Calculated properties

crystal, case, theory, remark, result
amorphous ternary oxide containing indium and zinc in a mole ratio of 1 to 5, "Zn atom (bonded to 4 O; 2.91 Å from the defect) at an O vacancy holding two H (charge 0; as two H on metals; the missing O was bonded to 2 In and 2 Zn; nearest metals Zn at 2.1 Å, Zn at 2.1 Å, In at 2.2 Å, In at 2.8 Å and Zn at 3.2 Å)", HSE06 on r²SCAN geometries, such values missed their lab check; a learned potential made the glass, C_Q(⁶⁷Zn) 15.3 MHz
amorphous ternary oxide containing gallium and zinc in a mole ratio of 1 to 5, "Zn atom (bonded to 4 O at 1.93 to 1.99 Å) (the higher in coupling of 2 such), pristine, quenched model 4", r²SCAN with semicore states, such values missed their lab check; a learned potential made the glass, C_Q(⁶⁷Zn) 23.5 MHz
amorphous indium gallium zinc oxide with an atomic ratio of In:Ga:Zn = 1:3:6, "Zn atom (bonded to 4 O at 1.96 to 2.09 Å), pristine, quenched model 6", r²SCAN with semicore states, such values missed their lab check; a learned potential made the glass, C_Q(⁶⁷Zn) 50.3 MHz
amorphous In-Ga-Zn oxide (In:Ga:Zn = 1:2:1), "Zn atom (bonded to 5 O at 1.93 to 2.18 Å), defect-free, quenched sample 8", r²SCAN with semicore states, such values missed their lab check; a learned potential made the glass, C_Q(⁶⁷Zn) -18.1 MHz
amorphous ternary oxide containing indium and zinc in a mole ratio of 1 to 2, "Zn atom (bonded to 4 O at 1.92 to 2.04 Å) (the higher in coupling of 2 such), pristine, quenched model 7", LAK on r²SCAN geometries, such values missed their lab check; a learned potential made the glass, C_Q(⁶⁷Zn) 15.6 MHz
amorphous In-Ga-Zn oxide (In:Ga:Zn = 2:1:3), "Zn atom (bonded to 3 O and 1 H; to 4 O without the defect; 1.79 Å from the defect) at an O vacancy holding one H (charge -1; as H on metal; the missing O was bonded to 1 In and 2 Zn; nearest metals Zn at 1.2 Å, In at 1.8 Å, Zn at 2.0 Å, Zn at 3.2 Å and Zn at 3.3 Å)", HSE06 on r²SCAN geometries, "such values missed their lab check; a learned potential made the glass; it may ionize in a larger cell; metals trap two of the electrons, and in HSE06 such forms are almost never as stable as charge +1", C_Q(⁶⁷Zn) -19.4 MHz
amorphous ternary oxide containing gallium and zinc in a mole ratio of 1 to 2, "Zn atom (bonded to 4 O; 2.40 Å from the defect) at an O vacancy holding one H (charge +1; as H on metal; the missing O was bonded to 1 Ga and 3 Zn; nearest metals Ga at 1.8 Å, Zn at 2.3 Å, Zn at 2.4 Å, Zn at 2.5 Å and Zn at 3.6 Å)", HSE06 on r²SCAN geometries, such values missed their lab check; a learned potential made the glass, C_Q(⁶⁷Zn) -25.1 MHz
amorphous Ga-Zn oxide (Ga:Zn = 2:1), "Zn atom (bonded to 3 O; 3.15 Å from the defect) at an O vacancy (charge 0; the missing O was bonded to 2 Ga and 1 Zn; nearest metals Ga at 1.5 Å, Ga at 1.7 Å, Zn at 2.6 Å, Zn at 3.2 Å and Ga at 3.6 Å)", HSE06 on r²SCAN geometries, such values missed their lab check; a learned potential made the glass, C_Q(⁶⁷Zn) 52.8 MHz
amorphous ternary oxide containing gallium and zinc in a mole ratio of 1 to 1, "Zn atom (bonded to 4 O; 2.78 Å from the defect) at interstitial H (charge -1; as a hydroxyl; nearest metals Zn at 2.6 Å, Ga at 2.6 Å, Zn at 2.7 Å, Zn at 2.8 Å and Ga at 2.9 Å)", HSE06 on r²SCAN geometries, "such values missed their lab check; a learned potential made the glass; metals trap two of the electrons; the sign means little, as η is near 1", C_Q(⁶⁷Zn) 28.9 MHz
amorphous indium gallium zinc oxide with an atomic ratio of In:Ga:Zn = 2:3:1, "Zn atom (bonded to 5 O; to 4 O without the defect; 3.43 Å from the defect) at an O vacancy with one H 2.9 Å away (charge -1; as H on metal; the missing O was bonded to 2 In and 2 Ga; the metals nearest to the vacant site are Zn at 0.9 Å, In at 2.2 Å, In at 2.4 Å, Ga at 2.6 Å and Zn at 3.4 Å)", r2SCAN, "such values missed their lab check; a learned potential made the glass; metals trap two of the electrons, and in HSE06 such forms are almost never as stable as charge +1", C_Q(⁶⁷Zn) -23.4 MHz; electric field gradient asymmetry parameter 0.65
amorphous indium gallium zinc oxide with an atomic ratio of In:Ga:Zn = 1:3:2, "Zn atom (bonded to 4 O at 1.93 to 2.03 Å), pristine, quenched model 8", LAK on r²SCAN geometries, such values missed their lab check; a learned potential made the glass, C_Q(⁶⁷Zn) 14.6 MHz
amorphous indium gallium zinc oxide with an atomic ratio of In:Ga:Zn = 1:1:2, "Zn atom (bonded to 4 O at 1.91 to 2.13 Å), pristine, quenched model 8", r²SCAN with semicore states, such values missed their lab check; a learned potential made the glass, C_Q(⁶⁷Zn) 25.4 MHz
amorphous ternary oxide containing indium and zinc in a mole ratio of 1 to 3, "Zn atom (bonded to 4 O; 3.42 Å from the defect) at an O vacancy holding two H (charge +2; as one H on metal and a hydroxyl; the missing O was bonded to 1 In and 3 Zn; nearest metals In at 1.9 Å, Zn at 2.2 Å, Zn at 2.2 Å, Zn at 2.3 Å and In at 3.3 Å)", r2SCAN, such values missed their lab check; a learned potential made the glass, C_Q(⁶⁷Zn) 15.2 MHz; electric field gradient asymmetry parameter 0.42
amorphous indium gallium zinc oxide with an atomic ratio of In:Ga:Zn = 5:1:6, "Zn atom (neighbours O at 1.92, 1.94, 1.96 and 2.10 Å; nearest metal Zn at 3.05 Å; 1.87 Å from the defect) at an O vacancy (charge +2; the missing O was bonded to 1 In, 1 Ga and 2 Zn; nearest metals Zn at 1.9 Å, Zn at 2.2 Å, Ga at 2.4 Å, In at 2.6 Å and Zn at 3.1 Å)", HSE06 on r²SCAN geometries, "such values missed their lab check; a learned potential made the glass; the sign means little, as η is near 1", C_Q(⁶⁷Zn) -17.4 MHz; electric field gradient asymmetry parameter 0.96
amorphous Ga-Zn oxide (Ga:Zn = 5:1), "Zn atom (bonded to 4 O at 1.97 to 2.04 Å), defect-free, quenched sample 6", LAK on r²SCAN geometries, such values missed their lab check; a learned potential made the glass, C_Q(⁶⁷Zn) 16.1 MHz
amorphous phase of InGaZnO₄ (3 K/ps quench), "Zn atom (bonded to 4 O; to 5 O without the defect; 3.36 Å from the defect) at an O vacancy holding two H (charge 0; as two H on metals; the missing O was bonded to 2 In and 2 Zn; nearest metals In at 2.0 Å, Zn at 2.0 Å, Zn at 2.2 Å, In at 2.7 Å and Ga at 3.3 Å)", LAK on r²SCAN geometries, such values missed their lab check; a learned potential made the glass, C_Q(⁶⁷Zn) -27.1 MHz
amorphous indium gallium zinc oxide with an atomic ratio of In:Ga:Zn = 1:4:1, "Zn atom (bonded to 4 O; 3.88 Å from the defect) at an O vacancy holding one H (charge +1; as H on metal; the missing O was bonded to 1 In and 2 Ga; nearest metals Ga at 2.1 Å, In at 2.5 Å, Ga at 2.6 Å, Ga at 3.2 Å and Ga at 3.4 Å)", r2SCAN, such values missed their lab check; a learned potential made the glass, C_Q(⁶⁷Zn) 28.6 MHz; electric field gradient asymmetry parameter 0.47